Relaxed structures from a DFT study of N on O's site next to N on O's site in Sc2O3 (Ia-3)

They can include metastable forms and reference structures, such as a clean host or a free molecule. Learned potentials proposed many of the starting structures, and made any amorphous part.

A periodic cell (N2O94Sc64, charge +1, net moment 1 μB), relaxed in DD-r2SCAN (23.5% exact exchange):
160
Lattice="0 9.7988 9.7988 -9.7988 -9.7988 0 0 -9.7988 9.7988" pbc="T T T"
O -1.508 -1.172 1.062
O -3.837 -3.389 1.163
O -6.047 -5.966 1.516
Sc -7.335 -7.347 2.443
Sc -0.349 -0.01 2.445
Sc -4.546 -4.888 2.454
Sc -2.457 -2.449 2.451
O -8.626 -8.739 3.362
O -6.062 -3.834 3.386
O -3.738 -1.065 3.386
O -5.944 -8.297 3.724
O -3.829 -6.406 3.748
O -1.067 -1.517 3.735
O -8.285 -6.061 3.824
O -3.39 -3.731 3.847
O -1.515 1.161 3.824
Sc -0.001 2.45 4.526
Sc -4.9 -2.45 4.553
Sc -7.344 -9.456 4.874
Sc -2.464 -5.227 4.949
Sc -7.35 -4.549 4.889
Sc -2.451 -0.35 4.889
Sc -4.886 -7.361 5.246
Sc -0.002 -2.451 5.253
O -6.396 -6.063 5.941
O -3.404 1.164 5.941
O -8.28 -10.965 5.954
O -3.38 -8.635 5.982
O -8.732 -8.281 6.038
O -1.51 -3.73 5.987
O -1.068 3.382 6.038
O -1.064 -6.411 6.111
O -5.966 -3.387 6.066
O -3.834 -1.512 6.066
O -8.638 -13.631 6.423
O -6.057 -8.74 6.392
O -3.738 -5.974 6.43
O -8.637 -3.832 6.406
O -1.163 -1.067 6.406
Sc -9.43 -9.824 7.316
Sc -7.315 -7.358 7.303
Sc -5.232 -4.899 7.327
Sc -2.443 -2.455 7.342
Sc -7.357 -2.444 7.342
Sc -4.569 -0.001 7.327
Sc -2.485 2.459 7.303
Sc -0.37 4.925 7.316
Sc -7.343 -12.252 7.354
Sc -4.55 -9.803 7.355
Sc -2.451 -7.35 7.377
Sc -0.343 -4.896 7.379
O -8.631 -15.763 8.303
O -6.062 -10.864 8.287
O -1.169 -8.734 8.303
O -8.605 -5.923 8.282
O -3.737 -3.827 8.285
O -6.063 -1.072 8.285
O -1.195 1.023 8.282
O -8.733 -11.309 8.635
O -3.849 -8.292 8.65
O -5.95 -6.407 8.613
O -3.85 1.507 8.613
O -1.067 6.409 8.635
O -6.413 -13.533 8.735
O -3.388 -10.964 8.735
O -8.25 -8.649 8.654
O -6.407 -3.735 8.737
O -1.074 -3.367 8.653
O -8.726 -1.532 8.653
O -3.394 -1.165 8.737
O -1.55 3.75 8.654
O -1.513 -6.055 8.768
Sc -0.001 2.45 9.202
Sc -4.9 -2.45 9.448
Sc -4.9 -12.249 9.452
Sc -0.001 -7.349 9.467
Sc -7.306 -5.206 9.717
Sc -2.495 0.306 9.717
Sc -7.343 -15.043 9.807
Sc -7.349 -10.142 9.793
Sc -2.458 -9.454 9.807
Sc -2.456 -4.539 9.809
Sc -7.344 -0.36 9.809
Sc -2.45 5.243 9.792
Sc -9.793 -12.219 10.158
Sc -4.929 -7.361 10.15
Sc -4.872 2.462 10.15
Sc -0.007 7.321 10.158
O -8.292 -13.526 10.861
O -6.438 -8.64 10.882
O -3.443 -6.054 10.86
O -8.325 -3.868 10.886
O -1.475 -1.031 10.886
O -6.357 1.155 10.86
O -3.362 3.741 10.882
O -8.724 -16.209 10.969
O -5.963 -11.309 10.962
O -1.076 -8.288 10.969
O -3.837 -3.371 10.962
O -5.963 -1.528 10.962
N -9.292 -6.892 11.171
N -0.507 1.994 11.171
O -8.62 -10.855 11.327
O -3.753 -8.732 11.315
O -6.187 -5.976 11.299
O -1.168 -3.785 11.316
O -8.632 -1.114 11.317
O -3.613 1.078 11.299
O -1.18 5.956 11.327
Sc -9.451 -14.688 12.244
Sc -7.343 -12.249 12.249
Sc -2.465 -7.351 12.241
Sc -4.579 -4.897 12.242
Sc -5.221 -0.002 12.242
Sc -5.254 -9.81 12.253
Sc -7.363 -7.404 12.316
Sc -9.512 -4.9 12.329
Sc -7.347 -2.476 12.251
Sc -2.453 -2.423 12.251
Sc -0.287 0.001 12.329
Sc -2.436 2.505 12.315
O -1.174 -5.96 13.161
O -6.069 -3.844 13.192
O -3.731 -1.056 13.192
O -8.612 -8.778 13.293
O -1.188 3.879 13.294
O -8.733 -13.181 13.534
O -5.971 -8.293 13.547
O -3.856 -6.401 13.522
O -8.74 -3.39 13.546
O -1.06 -1.509 13.545
O -6.41 -10.967 13.645
O -3.392 -3.729 13.609
O -6.408 -1.17 13.609
O -8.285 -6.066 13.658
O -1.516 1.167 13.658
Sc -4.9 -2.45 14.349
Sc -0.001 2.45 14.401
Sc -7.336 -9.471 14.747
Sc -2.455 -5.242 14.673
Sc -7.352 -4.553 14.717
Sc -2.449 -0.346 14.717
Sc -4.914 -7.337 15.045
Sc 0.001 -2.448 15.052
O -8.29 -10.968 15.786
O -6.42 -6.063 15.781
O -1.52 -3.733 15.753
O -8.736 -8.287 15.91
O -5.964 -3.384 15.862
O -3.836 -1.514 15.862
O -6.062 -8.724 16.229
O -3.743 -5.958 16.191
O -1.162 -1.067 16.222
Sc -9.457 -9.802 17.177
Sc -7.35 -7.348 17.176
Sc -5.25 -4.895 17.153
Sc -2.457 -2.446 17.153
O -3.738 -3.835 18.086
O -5.951 -6.406 18.449
O -8.287 -8.643 18.566

A periodic cell (N2O94Sc64, charge +3, net moment 1 μB), relaxed in r2SCAN:
160
Lattice="0 9.8338 9.8338 -9.8338 -9.8338 0 0 -9.8338 9.8338" pbc="T T T"
O -1.512 -1.172 1.061
O -3.864 -3.398 1.163
O -6.073 -5.983 1.511
Sc -4.582 -4.88 2.449
Sc -7.369 -7.367 2.453
Sc -2.481 -2.436 2.458
Sc -0.348 -0.006 2.458
O -8.656 -8.771 3.39
O -6.087 -3.855 3.402
O -3.747 -1.066 3.404
O -5.963 -8.325 3.741
O -3.884 -6.419 3.768
O -8.318 -6.083 3.845
O -1.073 -1.525 3.753
O -1.519 1.168 3.846
O -3.401 -3.745 3.852
Sc -4.917 -2.462 4.576
Sc -0.002 2.461 4.557
Sc -7.375 -9.482 4.891
Sc -7.379 -4.568 4.907
Sc -2.458 -0.347 4.909
Sc -2.466 -5.238 4.959
Sc -4.921 -7.391 5.281
Sc -0.011 -2.43 5.299
O -8.308 -10.995 5.983
O -3.382 -8.659 5.975
O -6.42 -6.088 5.969
O -1.515 -3.74 5.991
O -3.413 1.174 5.972
O -8.766 -8.299 6.094
O -1.058 -6.428 6.092
O -5.987 -3.399 6.091
O -3.849 -1.517 6.09
O -1.072 3.387 6.1
O -8.664 -13.679 6.435
O -6.076 -8.771 6.423
O -3.74 -5.984 6.435
O -8.668 -3.853 6.442
O -1.17 -1.059 6.445
Sc -9.452 -9.881 7.342
Sc -7.303 -7.387 7.329
Sc -5.235 -4.909 7.34
Sc -4.598 -0.008 7.344
Sc -2.542 2.475 7.328
Sc -0.387 4.981 7.337
Sc -7.367 -12.297 7.381
Sc -4.558 -9.838 7.383
Sc -2.448 -7.373 7.391
Sc -0.339 -4.916 7.396
Sc -2.456 -2.477 7.362
Sc -7.38 -2.442 7.365
O -8.663 -15.817 8.325
O -6.085 -10.893 8.313
O -1.174 -8.762 8.324
O -8.631 -5.927 8.337
O -3.745 -3.845 8.314
O -6.09 -1.074 8.315
O -1.206 1.028 8.339
O -5.956 -6.418 8.641
O -3.879 1.5 8.643
O -8.757 -11.343 8.669
O -8.29 -8.659 8.711
O -3.858 -8.315 8.663
O -1.069 -3.378 8.672
O -8.765 -1.539 8.676
O -1.556 3.761 8.717
O -1.085 6.437 8.669
O -6.442 -13.577 8.762
O -3.4 -11.002 8.765
O -1.518 -6.078 8.78
O -6.421 -3.731 8.771
O -3.412 -1.187 8.769
Sc -0.015 2.481 9.024
Sc -4.922 -12.289 9.472
Sc -0.002 -7.373 9.499
Sc -4.916 -2.459 9.482
Sc -7.379 -15.097 9.837
Sc -7.362 -10.185 9.833
Sc -2.458 -9.482 9.836
Sc -7.27 -5.191 9.752
Sc -2.457 -4.561 9.835
Sc -7.376 -0.355 9.836
Sc -2.557 0.27 9.752
Sc -2.482 5.279 9.834
Sc -9.821 -12.275 10.187
Sc -4.918 -7.387 10.178
Sc -4.916 2.472 10.175
Sc -0.018 7.365 10.184
O -8.324 -13.574 10.896
O -6.465 -8.658 10.933
O -3.442 -6.079 10.898
O -8.384 -3.93 10.949
O -1.458 -1.001 10.95
O -6.389 1.164 10.898
O -3.364 3.74 10.931
O -8.762 -16.264 11.011
O -5.979 -11.35 10.996
O -1.074 -8.316 11.011
O -3.854 -3.385 11.001
O -5.981 -1.531 11.002
N -9.22 -7.26 11.156
N -0.393 1.97 11.177
O -3.762 -8.768 11.346
O -6.185 -5.995 11.339
O -3.642 1.075 11.336
O -8.638 -10.905 11.37
O -1.177 -3.795 11.352
O -8.659 -1.124 11.352
O -1.202 5.997 11.367
Sc -9.489 -14.741 12.292
Sc -7.358 -12.31 12.293
Sc -5.252 -9.874 12.287
Sc -2.468 -7.382 12.289
Sc -4.58 -4.915 12.289
Sc -7.346 -2.459 12.287
Sc -2.485 -2.452 12.288
Sc -5.253 0 12.289
Sc -7.234 -7.44 12.439
Sc -2.592 2.517 12.429
Sc -9.575 -4.738 12.464
Sc -0.26 -0.153 12.469
O -1.181 -5.977 13.227
O -6.095 -3.858 13.234
O -3.744 -1.057 13.235
O -8.613 -8.808 13.322
O -1.206 3.856 13.259
O -8.764 -13.224 13.587
O -5.935 -8.353 13.615
O -3.874 -6.424 13.576
O -8.353 -6.069 13.577
O -8.77 -3.346 13.614
O -1.073 -1.565 13.617
O -1.495 1.155 13.622
O -6.429 -11.017 13.692
O -3.403 -3.742 13.662
O -6.436 -1.173 13.66
Sc -9.831 -7.385 14.422
Sc -4.918 -2.457 14.398
Sc -2.464 -5.264 14.726
Sc -7.356 -9.525 14.81
Sc -7.363 -4.561 14.771
Sc -2.474 -0.354 14.774
Sc -9.828 -12.31 15.129
Sc -4.917 -7.362 15.116
O -8.322 -11.013 15.836
O -6.465 -6.091 15.799
O -1.532 -3.748 15.815
O -8.776 -8.317 15.946
O -5.99 -3.399 15.911
O -3.854 -1.516 15.915
O -6.089 -8.758 16.287
O -3.766 -5.976 16.258
O -1.174 -1.067 16.274
Sc -9.496 -9.832 17.234
Sc -7.389 -7.377 17.23
Sc -5.283 -4.907 17.215
Sc -2.475 -2.446 17.215
O -3.759 -3.852 18.146
O -5.975 -6.429 18.496
O -8.319 -8.671 18.623

A periodic cell (N2O94Sc64, charge +2, net moment 2 μB), relaxed in r2SCAN:
160
Lattice="0 9.8338 9.8338 -9.8338 -9.8338 0 0 -9.8338 9.8338" pbc="T T T"
O -1.513 -1.175 1.063
O -3.856 -3.398 1.166
O -6.073 -5.984 1.517
Sc -7.365 -7.371 2.453
Sc -4.573 -4.891 2.456
Sc -2.472 -2.447 2.46
Sc -0.35 -0.007 2.456
O -8.656 -8.772 3.384
O -6.087 -3.852 3.401
O -3.748 -1.065 3.401
O -5.964 -8.326 3.74
O -3.865 -6.421 3.763
O -8.315 -6.085 3.843
O -1.07 -1.522 3.752
O -1.52 1.168 3.843
O -3.404 -3.74 3.858
Sc -0.001 2.458 4.549
Sc -4.918 -2.459 4.573
Sc -7.372 -9.485 4.893
Sc -7.377 -4.567 4.908
Sc -2.458 -0.35 4.908
Sc -2.472 -5.237 4.967
Sc -4.911 -7.388 5.273
Sc -0.004 -2.448 5.283
O -8.309 -11.001 5.979
O -3.385 -8.662 5.986
O -6.422 -6.088 5.968
O -1.516 -3.738 6.002
O -3.413 1.172 5.968
O -8.764 -8.306 6.08
O -1.062 -6.432 6.121
O -5.986 -3.399 6.09
O -3.849 -1.517 6.09
O -1.071 3.389 6.079
O -8.665 -13.681 6.441
O -6.077 -8.771 6.423
O -3.748 -5.991 6.448
O -8.666 -3.857 6.441
O -1.169 -1.06 6.441
Sc -9.456 -9.871 7.344
Sc -7.322 -7.388 7.332
Sc -5.243 -4.913 7.347
Sc -4.592 -0.004 7.347
Sc -2.514 2.471 7.332
Sc -0.378 4.955 7.344
Sc -7.366 -12.299 7.379
Sc -4.559 -9.839 7.381
Sc -2.453 -7.375 7.398
Sc -0.342 -4.916 7.402
Sc -2.453 -2.471 7.365
Sc -7.382 -2.446 7.365
O -8.661 -15.818 8.328
O -6.084 -10.898 8.314
O -1.174 -8.766 8.328
O -8.641 -5.95 8.348
O -3.746 -3.843 8.315
O -6.089 -1.074 8.315
O -1.194 1.034 8.349
O -5.963 -6.422 8.643
O -3.872 1.505 8.643
O -8.761 -11.348 8.666
O -8.287 -8.669 8.705
O -3.862 -8.32 8.671
O -1.073 -3.379 8.678
O -8.762 -1.538 8.678
O -1.548 3.753 8.705
O -1.075 6.431 8.666
O -6.438 -13.579 8.765
O -3.398 -11.005 8.765
O -1.519 -6.079 8.794
O -6.424 -3.738 8.77
O -3.412 -1.179 8.77
Sc -0.001 2.459 9.157
Sc -4.918 -12.292 9.478
Sc -0.001 -7.376 9.5
Sc -4.918 -2.459 9.484
Sc -7.374 -15.099 9.84
Sc -7.367 -10.186 9.831
Sc -2.462 -9.485 9.84
Sc -7.295 -5.199 9.757
Sc -2.461 -4.558 9.84
Sc -7.373 -0.358 9.841
Sc -2.54 0.282 9.757
Sc -2.468 5.27 9.83
Sc -9.824 -12.273 10.191
Sc -4.932 -7.388 10.182
Sc -4.904 2.472 10.182
Sc -0.011 7.357 10.19
O -8.322 -13.575 10.897
O -6.461 -8.666 10.921
O -3.451 -6.078 10.898
O -8.363 -3.889 10.932
O -1.472 -1.027 10.932
O -6.384 1.162 10.898
O -3.374 3.75 10.921
O -8.759 -16.267 11.01
O -5.98 -11.352 11
O -1.076 -8.316 11.01
O -3.854 -3.384 11.004
O -5.982 -1.532 11.003
N -9.362 -6.953 11.25
O -6.201 -5.995 11.34
O -3.634 1.079 11.34
N -0.472 2.035 11.251
O -8.643 -10.903 11.368
O -3.762 -8.767 11.351
O -1.174 -3.801 11.355
O -8.661 -1.116 11.355
O -1.192 5.986 11.367
Sc -9.485 -14.743 12.29
Sc -7.363 -12.303 12.294
Sc -5.262 -9.86 12.29
Sc -2.47 -7.38 12.287
Sc -4.587 -4.915 12.29
Sc -7.364 -2.473 12.292
Sc -2.471 -2.444 12.292
Sc -5.247 -0.001 12.29
Sc -7.316 -7.442 12.392
Sc -9.562 -4.84 12.406
Sc -0.273 -0.076 12.406
Sc -2.519 2.526 12.391
O -1.18 -5.979 13.218
O -6.094 -3.859 13.236
O -3.741 -1.058 13.236
O -8.629 -8.81 13.323
O -1.206 3.893 13.323
O -8.765 -13.229 13.586
O -5.969 -8.331 13.597
O -3.872 -6.425 13.574
O -8.775 -3.383 13.599
O -1.06 -1.534 13.599
O -6.431 -11.011 13.692
O -8.328 -6.085 13.657
O -3.402 -3.742 13.662
O -6.433 -1.174 13.662
O -1.507 1.168 13.658
Sc -4.918 -2.459 14.399
Sc -0.001 2.458 14.439
Sc -2.462 -5.265 14.727
Sc -7.362 -9.514 14.801
Sc -7.373 -4.567 14.767
Sc -2.463 -0.349 14.768
Sc -9.831 -12.302 15.117
Sc -4.924 -7.362 15.107
O -8.32 -11.012 15.836
O -6.45 -6.088 15.82
O -1.526 -3.749 15.812
O -5.985 -3.398 15.916
O -3.85 -1.518 15.916
O -8.773 -8.318 15.955
O -6.087 -8.759 16.282
O -3.758 -5.979 16.257
O -1.17 -1.069 16.275
Sc -9.493 -9.835 17.236
Sc -7.382 -7.376 17.232
Sc -5.276 -4.911 17.215
Sc -2.469 -2.451 17.213
O -3.752 -3.853 18.148
O -5.973 -6.431 18.505
O -8.316 -8.672 18.627

A periodic cell (N2O94Sc64, charge +1, net moment 1 μB), relaxed in r2SCAN:
160
Lattice="0 9.8338 9.8338 -9.8338 -9.8338 0 0 -9.8338 9.8338" pbc="T T T"
O -1.514 -1.178 1.063
O -3.853 -3.4 1.169
O -6.071 -5.985 1.522
Sc -7.361 -7.373 2.451
Sc -4.561 -4.905 2.462
Sc -2.466 -2.458 2.459
Sc -0.352 -0.01 2.454
O -8.655 -8.772 3.374
O -6.085 -3.85 3.398
O -3.75 -1.067 3.398
O -5.964 -8.326 3.736
O -1.068 -1.523 3.747
O -3.844 -6.429 3.76
O -8.314 -6.084 3.839
O -1.521 1.167 3.839
O -3.401 -3.743 3.862
Sc -0.001 2.458 4.541
Sc -4.918 -2.459 4.568
Sc -7.371 -9.487 4.891
Sc -7.376 -4.564 4.906
Sc -2.46 -0.352 4.906
Sc -2.472 -5.247 4.965
Sc -4.904 -7.387 5.266
Sc -0.002 -2.459 5.274
O -8.308 -11.005 5.974
O -3.392 -8.665 6.002
O -6.419 -6.087 5.96
O -1.516 -3.742 6.006
O -3.416 1.17 5.96
O -8.765 -8.31 6.062
O -1.065 -6.434 6.134
O -5.985 -3.398 6.089
O -3.85 -1.518 6.089
O -1.07 3.393 6.062
O -8.667 -13.681 6.447
O -6.08 -8.773 6.416
O -8.667 -3.848 6.429
O -1.169 -1.068 6.429
O -3.75 -5.993 6.454
Sc -9.462 -9.859 7.343
Sc -7.341 -7.385 7.33
Sc -2.494 2.468 7.33
Sc -0.373 4.943 7.343
Sc -7.369 -12.296 7.38
Sc -4.564 -9.838 7.381
Sc -2.459 -7.376 7.403
Sc -5.252 -4.917 7.352
Sc -0.346 -4.914 7.405
Sc -7.384 -2.452 7.367
Sc -2.451 -2.465 7.367
Sc -4.584 0 7.352
O -8.66 -15.817 8.332
O -6.085 -10.9 8.316
O -1.175 -8.767 8.332
O -8.635 -5.941 8.312
O -3.748 -3.843 8.314
O -6.087 -1.075 8.314
O -1.2 1.024 8.312
O -5.968 -6.431 8.641
O -3.867 1.513 8.641
O -8.766 -11.351 8.665
O -8.278 -8.679 8.689
O -3.864 -8.321 8.679
O -1.075 -3.379 8.682
O -8.76 -1.538 8.682
O -1.557 3.762 8.689
O -1.069 6.434 8.665
O -6.436 -13.58 8.768
O -3.399 -11.005 8.768
O -1.519 -6.079 8.801
O -6.43 -3.747 8.77
O -3.406 -1.17 8.77
Sc 0 2.458 9.233
Sc -4.917 -12.292 9.484
Sc -0.001 -7.376 9.5
Sc -4.918 -2.459 9.481
Sc -7.369 -15.099 9.842
Sc -7.374 -10.18 9.828
Sc -2.467 -9.486 9.842
Sc -7.332 -5.224 9.751
Sc -2.464 -4.553 9.843
Sc -7.37 -0.363 9.843
Sc -2.504 0.307 9.751
Sc -2.46 5.263 9.827
Sc -9.827 -12.263 10.196
Sc -4.946 -7.387 10.188
Sc -4.889 2.47 10.188
Sc -0.008 7.347 10.196
O -8.321 -13.572 10.897
O -6.46 -8.67 10.918
O -3.454 -6.077 10.896
O -8.355 -3.879 10.924
O -1.48 -1.038 10.924
O -6.38 1.161 10.896
O -3.375 3.753 10.917
O -8.758 -16.268 11.009
O -5.982 -11.351 11.003
O -1.077 -8.317 11.01
O -3.853 -3.383 11.003
O -5.982 -1.534 11.003
N -9.322 -6.921 11.217
N -0.512 2.005 11.218
O -6.209 -5.994 11.34
O -3.626 1.078 11.34
O -8.649 -10.891 11.368
O -3.764 -8.765 11.356
O -1.174 -3.801 11.357
O -8.661 -1.116 11.357
O -1.187 5.975 11.368
Sc -9.484 -14.74 12.287
Sc -7.369 -12.293 12.293
Sc -5.274 -9.845 12.296
Sc -2.474 -7.378 12.285
Sc -4.594 -4.915 12.286
Sc -7.373 -2.485 12.294
Sc -2.462 -2.432 12.294
Sc -5.241 -0.002 12.286
Sc -7.386 -7.427 12.358
Sc -9.544 -4.916 12.374
Sc -0.291 0 12.373
Sc -2.448 2.511 12.358
O -1.18 -5.979 13.208
O -6.092 -3.859 13.239
O -3.743 -1.057 13.239
O -8.642 -8.811 13.339
O -1.193 3.894 13.339
O -8.767 -13.228 13.581
O -5.991 -8.322 13.594
O -3.872 -6.425 13.57
O -8.773 -3.401 13.593
O -1.062 -1.516 13.593
O -6.434 -11.008 13.696
O -8.313 -6.089 13.71
O -3.403 -3.741 13.66
O -6.432 -1.176 13.66
O -1.522 1.172 13.71
Sc -4.918 -2.459 14.4
Sc -0.001 2.458 14.45
Sc -2.464 -5.263 14.725
Sc -7.363 -9.504 14.799
Sc -7.378 -4.568 14.769
Sc -2.457 -0.349 14.77
Sc -4.931 -7.363 15.1
Sc 0 -2.457 15.107
O -8.319 -11.009 15.84
O -6.443 -6.086 15.835
O -1.527 -3.745 15.807
O -5.982 -3.396 15.921
O -3.852 -1.521 15.921
O -8.77 -8.316 15.968
O -6.085 -8.757 16.287
O -3.755 -5.977 16.25
O -1.168 -1.069 16.281
Sc -9.489 -9.837 17.239
Sc -7.376 -7.375 17.237
Sc -5.271 -4.913 17.215
Sc -2.466 -2.454 17.214
O -3.75 -3.85 18.15
O -5.971 -6.43 18.513
O -8.316 -8.672 18.635
